First-principles data

1. BaSrTiRuO6 (P4mm): LAK density of states within about 0.2 eV of the Fermi energy 0.126 states/eV per atom
2. orthorhombic ordered NbAs0.25P0.75 (Pmm2), (001) biaxial strain, ε = +1%: DFT (LDA) density of states within about 0.2 eV of the Fermi energy 0.152 states/eV per atom
3. cubic InAlO3 (Pm-3m): revPBE density of states within about 0.2 eV of the Fermi energy 0.274 states/eV per atom
4. VIr3 (Pm-3m): DFT-PBEsol density of states within about 0.2 eV of the Fermi energy 0.562 states/eV per atom, average Fermi velocity 4.623 10⁵ m/s
5. trigonal SnPbSSe (P3m1), using the ZnPbSSe cell parameters: DFT (LDA) density of states within about 0.2 eV of the Fermi energy 0.212 states/eV per atom, average Fermi velocity 3.690 10⁵ m/s
6. trigonal ordered Ge0.625Sn0.375 (P3m1), (11-20) biaxial strain, ε = -3%: DFT-PBE density of states within about 0.2 eV of the Fermi energy 0.093 states/eV per atom, E(ε) − E(0) 18.05 meV per atom, direction-averaged in-plane stress σip (positive for tension) -3.328 GPa
7. trigonal WTiSe2Te2 (P3m1): r2SCAN+rVV10 density of states within about 0.2 eV of the Fermi energy 0.265 states/eV per atom
8. cubic NiPt (Pm-3m): AM05 density of states within about 0.2 eV of the Fermi energy 1.646 states/eV per atom, average Fermi velocity 3.234 10⁵ m/s, energy relative to the CuPt-type phase 42.57 meV per atom
9. Ge2C3 (R-3m): rVV10 density of states within about 0.2 eV of the Fermi energy 0.160 states/eV per atom
10. hexagonal Co2Ge, pressure: 10 GPa: SCAN density of states within about 0.2 eV of the Fermi energy 0.808 states/eV per atom
11. alpha-Fe: WC density of states within about 0.2 eV of the Fermi energy 0.945 states/eV per atom, average Fermi velocity 4.251 10⁵ m/s, spin polarization near the Fermi level 42.82 %, maximum local spin moment 2.099 μB; vs measured: ordered moment = 2.18 μB (for Fe, spin moment, 3d plus 4s, neutron diffraction)
12. monoclinic Ni4Cd3Ge3 (P2/m), pressure: 10 GPa: DFT-PBE density of states within about 0.2 eV of the Fermi energy 0.323 states/eV per atom
13. SrSnSe2Te, two-dimensional structure: DFT-r2SCAN density of states within about 0.2 eV of the Fermi energy 1.010 states/eV per atom
14. trigonal AuCuSn2 (P-3m1), -3% axial strain in the [1-100] direction: DFT-PBE density of states within about 0.2 eV of the Fermi energy 0.347 states/eV per atom, average Fermi velocity 10.98 10⁵ m/s, applied uniaxial stress (σ > 0 for tension) -1.517 GPa
15. orthorhombic YReRh2Si2 (Cmmm): DFT (LDA) density of states within about 0.2 eV of the Fermi energy 0.697 states/eV per atom
16. FeCoNi2 (Pmm2), +0.5% uniaxial strain along [001]: optB86b-vdW density of states within about 0.2 eV of the Fermi energy 1.040 states/eV per atom, average Fermi velocity 2.604 10⁵ m/s, spin polarization near the Fermi level -67.68 %, maximum local spin moment 2.576 μB, E(ε) − E(0) 0.199 meV per atom, applied uniaxial stress (σ > 0 for tension) 1.118 GPa